{"compound": "amorphous phase of InGaZnO₄ (3 K/ps quench)", "system": "O atom (bonded to 1 In and 2 Zn; 1.71 Å from the defect) at interstitial H (charge +1; as a hydroxyl; nearest metals Zn at 2.3 Å, Ga at 2.4 Å, Zn at 2.4 Å, In at 2.6 Å and Zn at 2.7 Å)", "method": "r2SCAN meta-GGA", "remark": "not checked against measurements; a learned potential made the glass; without the cell's charged background, about 0.2 eV higher per unit of positive charge; with the core hole its sign may differ", "O 1s binding energy shift in the initial-state approximation, relative to the O mean in the pristine film [eV]": -0.58, "defect-induced initial-state shift in the O 1s binding energy of the same atom [eV]": 0.29}